Computed values

r2SCAN+U run on nickel oxide (Ni₇O₈) (space group Fm3̄m) finished: B_0 = 191 GPa
DFT (r2SCAN) run on sodium cobalt boride (NaCo₂B₂) (space group I4/mmm) finished: magnetic moment = 0.00 μB per atom
DFT (r2SCAN) run on Sc3Sb2Se (space group Immm) finished: mass per unit volume = 5.32 g/cm³, energy relative to competing phases = 20 meV atom⁻¹, cohesion energy = 4.63 eV per atom, DOS at E_F = 0.37 per eV per atom
DFT (r2SCAN) run on calcium selenide (CaSe₃) (space group P4̄2₁m), (211) surface (remark: perhaps lowered by a distortion) finished: surface formation energy = 0.29 J m⁻²